[rev-vdW-DF2] BI3_ads on molybdenum (111): shortest adsorbate-to-substrate I–Mo bond distance = 2.84 Å, d_max(I-B) within the adsorbate = 2.65 Å
[rev-vdW-DF2] atomic I adsorbed on Si-terminated tetragonal MoSi2(112) precovered with 19.4 Mo per nm², 1.24 nm² cell (remark: the surface itself rearranges; the layer rearranges into a lower form than its reference): shortest adsorbate-to-substrate I–Mo bond distance = 2.82 Å